Crystal & Space group & System & Theory & Remark & Substitutional energy [eV] \\
\hline
KBr & Pm-3m & Cl substituting for Br, 1 in 16 & PBEsol & - & -0.2 \\
Ag2AlGaO4 & #164 & Sn_Ga defect, substitution level 1/4 & PW91 & doubtful: it includes the strain energy of another functional's geometry & 1.7 \\
Al12NbTiW2 & #69 & Hg_Al defect (next to 8 Al, 1 Nb, 1 Ti and 2 W), substitution level 1/24 & PBEsol & - & 0.7 \\
GaIn3O6 & #146 & Al_Ga defect, substitution level 1/4 & PBE & - & -2.7 \\
AsGa2InSb2 & #119 & Sn_In defect, substitution level 1/5 & MACE-MPA-0 (machine-learned potential) & - & 0.3 \\
CdS4Y2 & #141 & Bi_Cd defect, substitution level 1/4 & PBEsol & - & 1.7 \\
beta-silicon nitride & - & B_Si defect, substitution level 1/12 & PET-OMat-S (machine-learned potential) & - & 2.2 \\
SrSi2 & P-3m1 & Sb substituting for Si, 1 in 18 & PBE & doubtful: it includes the strain energy of another functional's geometry & 0.5 \\
kyanite (Al2O5Si) & - & Pb_Al defect (site 3 of 4), substitution level 1/8 & r2SCAN & doubtful & 8.7 \\
CaF2Na2O & #123 & Ag_Na defect, substitution level 1/8 & PET-OMAD-S (machine-learned potential) & - & 2.2 \\
zinc-blende GaAs & F-43m & Hg substituting for Ga, 1 in 16 & PET-OMat-S (machine-learned potential) & - & 1.3 \\
Ge3Si & P3m1 & P substituting for Si (site 2 of 2), 1 in 8 & PBE & doubtful: it includes the strain energy of another functional's geometry & 0.3 \\
Ba5Sn3 & #69 & Ga_Sn defect (8-fold site), substitution level 1/12 & r2SCAN & doubtful: it includes the strain energy of another functional's geometry & 1.6 \\
InS2Ta & #156 & Br_S defect, substitution level 1/18 & LDA & doubtful: it includes the strain energy of another functional's geometry & 0.5 \\
SSeTe2W2 & #156 & Bi_Te defect (site 2 of 2), substitution level 1/8 & r2SCAN+rVV10 & - & 1.5 \\
hexagonal lanthanum oxide & #164 & N_O defect (6-fold site), biaxial ε∥ = +1% on (0001), doping level 1/18 & SevenNet-l3i5 (machine-learned potential) & - & 5.0 \\
Ga3InS4 & #156 & P_S defect (site 2 of 4), substitution level 1/16 & rev-vdW-DF2 & - & 1.7 \\
Ga4As3P & P-43m & S substituting for P, 1 in 4 & BLYP & doubtful: it includes the strain energy of another functional's geometry & 0.3 \\
C5Si4Sn & #119 & N_C defect (site 1 of 3), substitution level 1/25 & PET-MAD-S 1.6 (machine-learned potential) & - & -1.3 \\
HfO8Si2Zr & #119 & Ge_Si defect (site 1 of 2), substitution level 1/6 & SCAN & doubtful: it includes the strain energy of another functional's geometry & 4.1 \\
zinc metasilicate & #44 & P_O defect (site 3 of 4), substitution level 1/30 & BLYP & doubtful: it includes the strain energy of another functional's geometry & 5.8 \\
Mg2SSe & #119 & P_S defect, substitution level 1/8 & revPBE & doubtful: it includes the strain energy of another functional's geometry & 3.2 \\
PtSe4Sn & #164 & Sb_Sn defect, substitution level 1/4 & MACE-MPA-0 (machine-learned potential) & doubtful: it includes the strain energy of another functional's geometry & 0.6 \\
C15 yttrium dialuminide & - & Zr_Y defect, substitution level 1/8 & r2SCAN & - & 0.2 \\
Al2Ga3P5 & #8 & S_P defect (site 4 of 5), substitution level 1/15 & PBE+D3(BJ) & doubtful: it includes the strain energy of another functional's geometry & 0.3 \\
CuMnO2 & P-1 & Ag substituting for Cu, 1 in 8 & WC & doubtful: it includes the strain energy of another functional's geometry & 0.4 \\
delafossite CoO2Pd & #166 & Fe_Co defect, substitution level 1/7 & r2SCAN+rVV10 & doubtful & 0.1 \\
TiSnS3Se & P3m1 & Br substituting for Se, 1 in 4 & r2SCAN+D3(BJ) & - & -0.6 \\
MoS4Ta & #187 & Nb_Mo defect, substitution level 1/4 & PBE+D3(BJ) & - & -0.6 \\
As4Ga3In & #38 & Zn_In defect, substitution level 1/4 & r2SCAN+rVV10 & - & 0.4 \\
Mg2Se3Sn & #71 & Ga_Sn defect, substitution level 1/5 & MACE-MPA-0 (machine-learned potential) & - & -0.2 \\
C3Ti2Zr & #164 & B_C defect (next to 3 Ti and 3 Zr), substitution level 1/12 & r2SCAN & - & 1.4 \\